At the r2SCAN molecular dynamics level, the recoil ejection of OH from the surface of hydroxylated monoclinic HfO2(001), with 7.6 bridging OH per nm² (kick along the outward normal to the group OH as a whole, which has 2 O-Hf bonds to the surface and whose O lies 0.51 Å below the highest atom, 1.06 nm² cell at 0 K, one trajectory after a recoil of 7.952 eV) shows a peak restoring force F_max on OH of 3.24 eV/Å, an OH displacement along the outward normal at peak force of 0.80 Å, a polar emission angle of OH on clearing the surface of 16 °, an in-plane centre-of-mass kinetic energy of the OH group as it comes free of 0.13 eV, a kinetic energy of the OH group about its centre of mass as it comes free of 0.06 eV and a kinetic energy in the slab upon escape of the OH species of 0.52 eV.

At the r2SCAN+rVV10 level, ZnCl2 on the unpassivated (10-10) face of wurtzite ZnO (coverage 0.75 per nm², intact) shows a shortest bond length between adsorbate Zn and surface Zn of 2.59 Å, a shortest interfacial Cl-Zn bond, adsorbate Cl to substrate Zn of 2.44 Å, a shortest interfacial Zn-O bond, adsorbate Zn to substrate O of 2.01 Å and a largest Zn-Cl bond length change upon adsorption of 0.241 Å.

At the B3LYP-D4/C-PCM level, transition state 1 in the aqueous-phase Y–O scission of the Y2O3 model cluster Y(OH)2(H2O)-OY(OH)2(H2O) by HF (3 further explicit waters, etchant at 1 mol/L, a path on which the metal first binds the new group; at this point: Y-F forms) shows an Y(central)–O(leaving) bond length of 2.251 Å, a magnitude of the imaginary vibrational frequency of 101 1/cm, an Y···F distance for the bond being formed of 3.026 Å and an angle between the incoming and leaving groups at the reaction center of 73 °.

According to rev-vdW-DF2, atomic I adsorbed on Si-terminated C54-TiSi2(111) has a ΔZPE_ads of 0.01 eV, an adsorbate net charge from Bader charge analysis of -0.40 e, a ΔΦ (after minus before adsorption) at one adsorbate per 1.36 nm² of 0.11 eV and a highest harmonic wavenumber of the adsorbate of 101 1/cm.